Calculated properties

With r2SCAN with spin–orbit coupling, we obtain for NiAs-type manganese telluride a magnetic anisotropy constant of -0.43 MJ/m³ and a magnetic anisotropy energy of -0.13 meV per magnetic atom.
Calculations on C5H6N2NiO6 (P-1) with r2SCAN+U+rVV10 yield a mean Bader charge (Ni) of 1.39 e, a mean Bader charge (C) of 0.89 e, a mean Bader charge (O) of -1.26 e, a mean Bader charge (N) of -0.78 e and a mean Bader charge (H) of 0.55 e.
Calculations on W3CoB4 (#25) with r²SCAN yield a resistivity times mean free path along worst axis of 23.5 ×10⁻¹⁶ Ω m².
Calculations on Pd9InSb2 (#123) with r²SCAN yield a quadrupole coupling size (Sb) of 19.0 MHz and a highest NQR line (Sb) of 5.71 MHz.
With r2SCAN+U, we obtain for Mg14NiVO16 (#47) an electron mass (along c) of 8.0 m_e.
Calculations on Zr6FeCu (#139) with r²SCAN yield a states at the Fermi level per eV per atom of its element (Zr 4d) of 0.65, a states at the Fermi level per eV per atom of its element (Fe 3d) of 0.50 and a states at the Fermi level per eV per atom of its element (Cu 3d) of 0.054.
Calculations on Li4CoPtO6 (#5) with r2SCAN+U yield a mean field temperature of 5.3 K, a Curie Weiss temperature of 5.3 K, a magnon bandwidth of 5.1 meV, a spin wave stiffness of 4.4 meV Å² and an exchange stiffness of 0.02 pJ/m.
With r²SCAN, we obtain for Na2PaHfSe4 (#10) a volume of 24.0 Å³/atom.